Simulation summary

* Mg$_{3}$Pd$_{3}$Ga$_{2}$ in Cmcm, (001) slab, thickness t = 13.1 Å: HSE03 density of states within about 0.2 eV of the Fermi level 0.302 states/eV per atom
* La$_{4}$Pt$_{6}$ZnHgSn$_{8}$ in I$\bar{4}$2m: optPBE-vdW density of states within about 0.4 eV of the Fermi level 0.448 states/eV per atom
* MgLa$_{2}$TiO$_{6}$ in P2$_{1}$/c, yttrium at the lanthanum position, 1/8 substitution: r2SCANh (remark: doubtful: the cell isn't fully relaxed) calculated widest gap near the Fermi level 4.662 eV, calculated gap between filled and empty levels 4.662 eV
* BaLaAgS3 in Cmcm, Bi substituting for S (5-fold site), 1 in 18: r²SCAN substitution energy 3.42 eV
* MgLaAgIn in F$\bar{4}$3m, (110) slab, thickness t = 12.9 Å: r²SCAN mean distance to the nearest neighbour 3.046 Å, distance between the film's outermost nuclei 11.06 Å, shortest distance between two atoms 2.974 Å
* Ti$_{2}$Pt$_{2}$NiCuAl$_{2}$ in P$\bar{4}$m2, silver at the nickel position, 1/4 substitution: HSE06 substitution energy 1.04 eV
* BaPdP in I4$_{1}$md, (110) slab, thickness t = 12.4 Å: r²SCAN work function 3.04 eV
* Ti$_{4}$CoGe$_{3}$ in I4/mcm, (101) slab, thickness t = 8.8 Å: PBEsol work function 4.15 eV
* K$_{2}$RbTlCd$_{2}$Si$_{2}$S$_{8}$ in P222: MGGAC (remark: doubtful) electron effective mass 0.54 m_e
* Zr2Pd2InSb in I-42d: HSE06 (remark: doubtful) electron effective mass 0.44 m_e
* Ta$_{2}$Mo$_{2}$Se$_{5}$Te$_{3}$ in P3m1, neutral native tantalum interstitial, cell size N$_{atoms}$ = 36: mBEEF (remark: doubtful: the cells may differ in a second way, such as a distortion that only some of them made, so their differences needn't come from the stated change) density of states within about 0.4 eV of the Fermi level 0.365 states/eV per atom, net spin moment of the cell 0.002 μB, largest spin moment on one atom 0.001 μB
* MgCdTi2N4 in Pc: HSE06 mean distance from Cd to its 4 nearest neighbours 2.267 Å, mean distance from Mg to its 4 nearest neighbours 2.109 Å
* calcium selenite in P2$_{1}$/c, hydrogen at the oxygen position (site 2 of 3), 1/24 substitution: r²SCAN net spin moment of the cell 1 μB, largest spin moment on one atom 0.239 μB
* Rh$_{2}$CuAl$_{8}$ in C2/m, (010) slab, thickness t = 13.6 Å: HSE06 density of states within about 0.2 eV of the Fermi level 0.222 states/eV per atom
* TaSi$_{2}$C$_{3}$ in Cmc2$_{1}$: PBEsol density of states within about 0.4 eV of the Fermi level 0.264 states/eV per atom, shear modulus (Hill average) 101.6 GPa, Young's modulus (Hill average) 263.6 GPa, Poisson's ratio (Hill average) 0.297, longitudinal speed of sound in a polycrystal 7.235 km/s, transverse speed of sound in a polycrystal 3.885 km/s
* Cd2HgO3 in Imm2, (010) surface, 16.2 Å film: r²SCAN surface energy 0.87 J/m2
* Mg$_{2}$STe in R3m: HSE06 volume 27.8 Å³/atom
* BaPtCu in P$\bar{6}$m2, neutral missing copper atom, cell size N$_{atoms}$ = 24: PBEsol density of states within about 0.4 eV of the Fermi level 0.427 states/eV per atom
* TiW$_{2}$MoAl$_{12}$ in Pmm2, neutral oxygen at an interstitial site, 32-atom supercell, referenced to the pure elements: SOGGA (remark: doubtful: it includes the strain energy of another functional's geometry) formation energy -1.47 eV
* TiPd2Sn, (110) film, about 9 Å thick, with Ni for the outermost Pd: r²SCAN density of states within about 0.2 eV of the Fermi level 0.811 states/eV per atom
* Mn3WO6 in R-3, neutral W vacancy (site 2 of 2), 40-atom cell: r²SCAN (remark: not the ground state) net spin moment of the cell 54 μB, largest spin moment on one atom 4.170 μB
* IrSbP in P2$_{1}$/c: HSE06 calculated band gap 1.51 eV
* monoclinic WO3 in P21/c, Zr substituting for W (site 2 of 2), 1 in 8: r²SCAN (remark: doubtful) substitution energy 1.10 eV
* PbSnSe2 in P4/nmm, (101) surface, 8.0 Å film: PBEsol surface energy 0.37 J/m2